When near-interfacial O_i defect in an a-Al<sub>2</sub>O<sub>3</sub>/a-InGa<sub>3</sub>Zn<sub>2</sub>O<sub>8</sub> stack (0.2 Å inside a-InGa<sub>3</sub>Zn<sub>2</sub>O<sub>8</sub> from interface 1, coordinated by 1 O (q = +2) or by 2 Ga and 2 Zn (q = -2)) is calculated with HSE06 (remark: one site in one model; shallow levels aren't counted; includes a wider rearrangement of the stack; the defect moves or rebonds away from this site; its depth differs with its charge), the most stable defect charge state with the Fermi energy at the amorphous InGa<sub>3</sub>Zn<sub>2</sub>O<sub>8</sub> valence-band edge is 2 e and the defect charge state with the Fermi level at the conduction band edge of amorphous InGa<sub>3</sub>Zn<sub>2</sub>O<sub>8</sub> is -2 e.